Calculated properties

Within r2SCAN+rVV10, the band of the O-H stretch of hydrogen-bonded OH bonded to three Hf (one mode per cell) at the reacting site after the step O-H* + O-MoO2Cl* → (O)2MoO2* + HCl (earlier: MoO2Cl2 binds at O-H and loses Cl as HCl) on hydroxylated m-HfO2(-111) with 2.3 terminal and 2.3 bridging OH groups per nm² (1.3 nm² cell) (remark: such values missed their lab check in r2SCAN+rVV10; other bonds also changed, which the equation doesn't show; the product may have lower forms; rough for a hydrogen-bonded group) is found to have an anharmonic wavenumber (Morse estimate) of 3417 cm-1.
Within r2SCAN+rVV10, the band of the O-H stretch of hydrogen-bonded OH bonded to Si (one mode per cell) at the reacting site before the step Hf-O-H* + Ti(OMe)4 → Hf-O-Ti(OMe)3* + MeOH (earlier: HfCl4 binds at O-H and loses Cl as HCl, then H2O replaces the grafted group's Cl with OH, releasing HCl (three times)) on α-cristobalite SiO2(101) with 4.9 single silanols per nm² (1.6 nm² cell) (remark: such values missed their lab check in r2SCAN+rVV10; rough for a hydrogen-bonded group) is found to have an anharmonic wavenumber (Morse estimate) of 3090 cm-1.
The band of the O-H stretch of weakly hydrogen-bonded OH bonded to Ga (one mode per cell) at the reacting site after the step O-H* + SiMe3(NMe2) → O-SiMe3* + HNMe2 on GaAs(110) slab with a single H adsorbed on every top-layer As and a single OH on every top-layer Ga (1.4 nm² cell) was studied in r2SCAN+rVV10 (remark: the product may have lower forms; rough for a hydrogen-bonded group), where its anharmonic wavenumber (Morse estimate) equals 3584 cm-1.
Within r2SCAN+rVV10, the band of the O-H stretch of hydrogen-bonded OH bonded to Si (the 2nd highest in wavenumber of 3 such; one mode per cell) at the reacting site after the step O-H* + HfCl4 → O-HfCl3* + HCl on 4H-SiC(0001):OH (1 OH per top Si) (1.0 nm² cell) (remark: an idealized termination; the product may have lower forms; rough for a hydrogen-bonded group) is found to have an anharmonic wavenumber (Morse estimate) of 3291 cm-1.
Within r2SCAN+rVV10, the band of the O-H stretch of hydrogen-bonded OH bonded to two Al (the higher in wavenumber of 2 such; one mode per cell) at the reacting site before the step O-H* + HfCl4 → O-HfCl3* + HCl on Al2O3 (amorphous, surface OH: 7.2 nm⁻²) (1.1 nm² cell) (remark: such values missed their lab check in r2SCAN+rVV10; one small patch, and a learned potential made the glass; other bonds also changed, which the equation doesn't show; rough for a hydrogen-bonded group) is found to have an anharmonic wavenumber (Morse estimate) of 3361 cm-1.
Within r2SCAN+rVV10, the band of the O-H stretch of hydrogen-bonded OH bonded to Si (4 modes per cell) at the reacting site before the step O-H* + Hf(NMe2)4 → O-Hf(NMe2)3* + HNMe2 on β-Si3N4(0001) surface terminated with 6.0 OH and 6.0 NH per nm² (1.5 nm² cell) (remark: such values missed their lab check in r2SCAN+rVV10; rough for a hydrogen-bonded group) is found to have an anharmonic wavenumber (Morse estimate) of 3396 cm-1.
The band of the O-H stretch of hydrogen-bonded OH bonded to In and Zn (one mode per cell) at the reacting site after the step O-H* + O-AlMe2* → (O)2AlMe* + CH4 (earlier: AlMe3 monomer binds at O-H and loses Me as CH4) on InGaZnO4 (amorphous, surface OH: 6.9 nm⁻²) (1.2 nm² cell) was studied in r2SCAN+rVV10 (remark: such values missed their lab check in r2SCAN+rVV10; one small patch, and a learned potential made the glass; noisy force constants; the product may have lower forms; rough for a hydrogen-bonded group), where its anharmonic wavenumber (Morse estimate) equals 3458 cm-1.